First-principles data

Compound, Symmetry, System, Theory, Result
YBiSnO6, P21/c, -, r2SCAN+rVV10, ρ 7.31 g cm⁻³; signed distance to the hull of all other phases (positive above) 32 meV per atom; atomisation energy per atom 5.20 eV per atom
MnSi2Bi, C2/m, -, r2SCAN+rVV10, atomic volume 17.6 Å³/atom
WCoBe(013) slab, Imma, -, r²SCAN, γ_surf 3.19 J/m^2
MnGaSi, Fdd2, spin-paired calculation, r²SCAN, atomic volume 12.1 Å³/atom